- GaZn3Mg4Sr2 in P-4m2: r²SCAN absorption cross section per unit volume of a small sphere in water from 400 to 700 nm 25 μm²/μm³, absorption cross section per unit volume of a small sphere in water from 700 to 1350 nm 3.4 μm²/μm³